Calculated properties

r2SCAN run on interstitial Cl in a-InGaZnO4 cooled at a rate of 270 K ps⁻¹, where the charge -1 state is a chloride ion with Cl bound to one Zn at 2.34 Å and one In at 2.53 Å, Fermi energy at the conduction band edge, relative to half a Cl2 molecule (remark: a learned potential made the glass; not checked against measurements; one site in one model) finished: formation energy in charge state -1 = -1.21 eV